DFT results

## film of cubic CaF2(111) on tetragonal Bi2O2Se(101)
r2SCAN+rVV10 results
work of separation: 0.249 J m-2
closest atomic contact across the interface: 2.71 Å
dipole-induced potential shift at the interface: -0.120 eV

## trigonal BaMg2Bi2(0001) on orthorhombic ScAlN2(010) [wurtzite (10-10)], coincidence cell 2
r2SCAN+rVV10 with HSE06 band edges results
hole barrier from BaMg2Bi2 into ScAlN2: 2.21 eV
electron barrier from ScAlN2 into BaMg2Bi2: -1.43 eV